Calculated properties

Within PET-MAD-S 1.6 (machine-learned potential), rhombohedral InNaCl$_4$ in R$\bar{3}$m is found to have an atomic volume of 24 Å³ per atom.

Within hybrid DFT (HSE06), tetragonal CdSn$_4$S$_5$ in I$\bar{4}$m2 (remark: doubtful: the gap is so narrow that the bands may be crossed or inverted) is found to have a theoretical smallest direct gap of 0.773 eV.

monoclinic ZrCe$_3$O$_8$ in C2/m (at a pressure of 10 GPa) was studied in hybrid DFT (HSE06), where its theoretical smallest direct gap equals 3.917 eV.

tetragonal Zn$_6$K$_2$O$_7$ in P4$_2$/mnm was studied in DFT (r2SCAN) (remark: doubtful), where its m$_h$* (harmonic average over directions) equals 1.398 m_e.